Computed values

crystal & space group & case & theory & largest host-atom relaxation distance [Å] \\
\hline
ditungsten boride & I4/mcm & neutral hydrogen at an interstitial site, under -2% of biaxial strain in the (001) plane, 24-atom cell & PBE & 0.049 \\
blue gold (In$_{2}$Au) & - & neutral hydrogen at an interstitial site, 24-atom cell & PBEsol & 0.235 \\